Computed values

| Compound | System | Functional | Remark | Excess energy of Ag on a substitutional site over the most favorable Ag configuration there [eV] | Energy of substitutional Ag paired with an Cu-site vacancy, relative to the lowest-energy Ag state there [eV] | Relative stability of the Ag interstitial/interstitialcy (energy above the lowest-energy Ag state there) [eV] |
|---|---|---|---|---|---|---|
| Ag diffusion along the coincidence interface of Cu(111) with N-terminated wurtzite AlN(000-1) | periodic interface cell with 13:9 surface cells, 13.9° between the lattices, AlN strain -2.2% × -2.2% | GGA-PBEsol | the same calculation in r2SCAN missed its lab check; an idealized interface; the cell's two interfaces act on each other across the thin layer | 0.04 | 0.47 | 0.00 |